mBEEF run on La₂NiAgZn (010) (P2₁/m, no. 11), film 9.0 angstroms in thickness finished: density of states within about 0.2 eV of the Fermi level = 0.738 states/eV per atom
r²SCAN run on double perovskite Ca₂FeSbO₆, Mn_Fe, 1 of 4 replaced (remark: not the ground state) finished: substitution energy = -0.88 eV
HLE16 run on B₈P₆SbAs (Amm2, no. 38) finished: hole mass (harmonic mean over directions) = 0.294 m_e
r²SCAN run on Ba₃Au (11-20) (R-3m, no. 166), film 9.2 angstroms in thickness finished: work function = 2.35 eV
HSE run on Li2SrAsH (Cmcm), (100) surface, 6.3 Å film finished: surface energy = 0.71 J/m²
r2SCAN+SOC run on WAl₅ (C2/c, no. 15), Hf_W, 1 of 6 replaced finished: density of states within about 0.4 eV of the Fermi level = 0.228 states/eV per atom
HISS run on TiTaSn, (001) film, about 7 Å thick, with Al for the outermost Sn finished: work function = 4.76 eV
optB88-vdW run on Ba₂AuCu₃As₄ (P-4m2, no. 115), neutral V_As (site 2 of 3), 40-atom supercell finished: density of states within about 0.4 eV of the Fermi level = 0.392 states/eV per atom
r2SCAN+D3(BJ) run on W₂S₃Se (P3m1, no. 156), neutral Hᵢ, 24-atom supercell (remark: doubtful) finished: net spin moment of the cell = 0.440 μB, largest spin moment on one atom = 0.076 μB
HSE run on CaZnGe (P-6m2, no. 187) finished: density of states within about 0.4 eV of the Fermi level = 0.161 states/eV per atom
OFR2 run on Nb4Co4SiGe3 (P-43m) finished: formation energy = -0.60 eV per atom
AM05 run on D022 titanium trialuminide (I4/mmm, no. 139), Au_Al (site 1 of 2), 1 of 27 replaced (remark: doubtful: it includes the strain energy of another functional's geometry) finished: substitution energy = 0.62 eV